DFT results

[r2SCAN meta-GGA] CoHfN2 (P3m1), (01-12) surface: γ_surf = 1.62 J/m²
[r2SCAN+rVV10] Ca2(CN2)F2 (P-3m1): net magnetic moment μ = 0.00 μB per atom
[r2SCAN meta-GGA] BeIn2SiO6 (P2_1/c): net magnetic moment μ = 0.00 μB per atom
[r2SCAN meta-GGA] Ag4Cd2Al3 (P6_3/mmc): atomic volume = 17.4 A^3/atom
[vdW-DF-cx] Ga3PSe2 (R3m): theoretical bandgap = 0.55 eV
[r2SCAN+U+rVV10] V2OF8 (Cc): ΔH_f = -2.73 eV/atom
[r2SCAN meta-GGA] Sc3HfSiO4(AsO4)3 (P-4m2): net magnetic moment μ = 0.00 μB per atom
[r2SCAN meta-GGA] RbNbSe2 (R3m): ion-clamped dielectric constant (r²SCAN) = 11.45
[r2SCAN meta-GGA] Be18ScHf17NbTe18 (Pmm2): ΔH_f = -0.60 eV/atom
[r2SCAN+rVV10] MnN (F-43m): net magnetic moment μ = 0.00 μB per atom
[r2SCAN meta-GGA] Sc2CoNi2Si (Amm2): largest local moment = 1.17 μ_B, net magnetization = 0.00 T, abs((N_↑ − N_↓)/(N_↑ + N_↓)) at E_F = 0.00 %, ferromagnetic stabilization energy relative to the lowest competing magnetic order = -9 meV per magnetic atom
[r2SCAN meta-GGA] (011)-oriented W2FeB2 surface (Immm): work function φ = 4.62 eV
[r2SCAN meta-GGA] MgZnSe2 (P-4m2): ΔH_f = -1.14 eV/atom
[r2SCAN meta-GGA] Mo6Ni3GeN2 (C2): shear modulus G = 115 GPa, Young modulus = 302 GPa
[r2SCAN meta-GGA] MgZnBe2Te4 (I-4): density = 4.82 g/cc, formation energy ΔE_cp relative to the most competing phases = 30 meV atom⁻¹, crystal binding energy relative to isolated atoms = 3.09 eV/atom
[r2SCAN meta-GGA] SrPdO3 (Cmcm): atomic volume = 12.3 A^3/atom